Simulation summary

## LiZnF3 (Pm-3m)
PET-MAD-S 1.6 (machine-learned potential) results
V/N: 9.0 A^3/atom

## Ti2AgIn (P4mm)
DFT-LDA results
V/N: 17.0 A^3/atom